GGA-PBEsol run on AlGa5P6 (Cm, #8) finished: ΔHf = -0.4 eV atom⁻¹
GGA-PBE run on Al2Ba3Si2 (Immm, #71), (010) slab, thickness t = 10.2 Å finished: surface energy per unit area = 0.7 J/m²
PBE0@PBE run on β-Cl2Mg, freestanding sheet, 3L finished: E_vac − E_CBM = 1.6 eV
GGA-PBEsol run on AsGa2InSb2 (P3m1, #156), Pb_Ga (next to 3 As and 1 Sb), substituted fraction x = 1/8 finished: density of states within about 0.4 eV of the Fermi energy = 0.151 states/eV per atom